First-principles data

amorphous oxide of Ga and Zn in the atomic ratio 1:2, Zn atom (bonded to 4 O at 1.92 to 2.03 Å), sample 3, generated by quenching, no defect introduced by LAK on r2SCAN geometries (remark: such values missed their lab check; a learned potential made the glass) -> ⁶⁷Zn quadrupole coupling C_Q (eQV_zz/h) 20.5 MHz
bare (100)-oriented copper surface, ordered monolayer of the phosphonic acid C12H24F3O3P (R-PO(OH)2 → RPO3H* + ½ H2, R = 12,12,12-trifluorododecyl), molecules packed at 3.16 per nm², 1 to a cell by rev-vdW-DF2 (remark: not checked against measurements) -> monolayer formation energy per molecule from the uncoated substrate and the vapor (negative values favorable) -2.48 eV, ΔE_rxn per unit area (vs uncoated surface + gas, negative if exothermic) -7.8 eV/nm², work function of the surface without the monolayer 4.81 eV
CH3 adlayer on Al-terminated Ni2Al3(10-11), slab cell with a surface area of 1.21 nm² by rev-vdW-DF2 -> work function at a coverage of 8.3 per nm² 4.82 eV, Δq_Bader per adsorbate (mean, negative for electron gain) at 8.3 nm⁻² -0.70 e, work function at a coverage of 9.1 per nm² 4.58 eV, Δq_Bader per adsorbate (mean, negative for electron gain) at 9.1 nm⁻² -0.71 e, work function at a coverage of 9.9 per nm² 4.61 eV, Δq_Bader per adsorbate (mean, negative for electron gain) at 9.9 nm⁻² -0.71 e
SiH2(NHtBu)2 adsorbed on Si(111), with one Cl on each top Si atom, adsorbed without dissociation, 0.65/nm² by HSE06-D3//r2SCAN+rVV10 (remark: not checked against measurements) -> adsorption energy, defined as E(adsorbate/surface) − E(surface) − E(free adsorbate) -0.57 eV
beta-Ga2O3 (space group C2/m), N on O's site next to Zn on Ga's site, charge +3, at a 4-fold site of Ga and a 3-fold site of O, C1 but nearly Cs symmetry, local vibrational mode: the highest of 2 by r²SCAN (remark: its lab check passed, but had no case like this) -> harmonic ¹⁴N → ¹⁵N isotope shift for the defect N atom -20.6 cm^-1
amorphous In-Zn oxide (In:Zn = 5:1), In atom (bonded to 5 O at 2.11 to 2.20 Å), defect-free, quenched sample 3 by LAK on r2SCAN geometries (remark: such values missed their lab check, which had only other elements; a learned potential made the glass) -> C_Q(¹¹⁵In) 142 MHz
α-cristobalite SiO2(101) with 4.9 single silanols per nm², C atom (in C8H19HfN2; bonded to 3 H and C; one of 4 alike) of the adsorbed product of the step O-Hf(NEt2)3* → O-Hf(NEt2)(NEtCHMe)* + HNEt2 (earlier: Hf(NEt2)4 binds at O-H and loses NEt2 as HNEt2), coverage 0.61 per nm² by PBEsol ΔSCF on r2SCAN+rVV10 geometries (remark: not checked against measurements; the product may have lower forms) -> core-level C 1s binding-energy shift (relative to C bonded to 3 H and C in gaseous Hf(NEt2)4) -0.11 eV
boron-doped R3m InGaZnO4 with a dopant concentration of 1.4×10²¹ cm⁻³ (11.1% of the indium sites), host crystal with unmixed Ga and Zn layers at its undoped r2SCAN lattice constants, regularly spaced neutral dopants on sites with mirror symmetry only, without spin-orbit effects by r²SCAN (remark: not checked against measurements; another form is close in energy, and other methods may prefer it) -> host-core-aligned shift of the valence band maximum (VBM) with doping 0.033 eV, VBM spectral weight 96 %, B character at the top of the valence band 0.0 %, energy shift of the bottom of the conduction band on doping, with the cores of the host atoms lined up -0.016 eV, spectral weight retained by the conduction band edge 94 %, percentage contribution of boron to the conduction band minimum (CBM) 0.7 %
h-BN, antisite N on the B sublattice, at the measured lattice, charge +1, spin 1/2, about D3h symmetry, nucleus: B with 3 N at 1.42 to 1.48 Å, 2.5 Å from the atom with the most spin, mean of 6 alike by HSE06 (remark: in a test radical the isotropic part was over 25% off the all-electron value) -> smallest-magnitude principal value of the ¹¹B hyperfine tensor -2.02 MHz, ¹¹B principal hyperfine component A_2 (intermediate in magnitude) -3.82 MHz, principal ¹¹B hyperfine coupling constant with the largest absolute value -5.02 MHz, core-polarization contribution to the ¹¹B isotropic hyperfine coupling constant -0.34 MHz
GaAl3P4 (gallium aluminum phosphide) (space group #215), Zr replacing Al, chemically ordered alloy, elemental reservoirs (Δμ_i = 0 for all species) by r2SCAN with HSE06 band edges (remark: not checked against measurements) -> formation energy (E_F = E_g/2) 0.69 eV, energetically most favorable charge state, Fermi level halfway between VBM and CBM 1 e
reaction Me-amd* → CH3CNCH3* + CH3N* on Al-terminated NiAl(100), Me-amd: N,N'-dimethylacetamidinate by harmonic transition-state theory on optB88-vdW//rev-vdW-DF2 (remark: the same calculation in rev-vdW-DF2 missed its lab check on barriers) -> log10 k_fwd (s⁻¹) at 200 °C 11.1, log10 k_fwd (s⁻¹) at 300 °C 11.5, log10 k_fwd (s⁻¹) at 400 °C 11.8, log₁₀(k_−1/s⁻¹), reverse step, per site with θ = 1 for each reacting adsorbate, T = 300 °C 7.1
an adlayer of CH3O on Al/Cu-terminated η2-CuAl(001) (axes b < c < a), 1.23 nm² cell by RPBE//rev-vdW-DF2 (remark: not checked against measurements) -> E_f/adsorbate (mean) at 0.8 per nm², gas references CH4, H2O and H2 0.24 eV